First-principles data

According to HSE06, the Al–vacancy pair in Si (charge -2, spin 1/2, about C2h symmetry, nucleus: Si with 4 Si at 2.36 to 2.39 Å, 4.02 Å from the atom with the most spin, mean of 4 alike) (remark: the isotropic part lacks core polarization) has an isotropic part of the ²⁹Si hyperfine tensor of -6.02 MHz and an anisotropic HF interaction constant b for ²⁹Si (defined by A∥ = a + 2b) of -1.35 MHz.